Within r²SCAN-L, LiO2 (Pa-3, #205) is found to have a DOS within ~0.4 eV of EF of 1.252 states/eV per atom.

Copper replacing zinc in Ba3Au2Zn2P4 (P-3m1, #164) (1 of 8 replaced) was studied in HSEsol, where its DOS within ~0.4 eV of EF equals 0.060 states/eV per atom.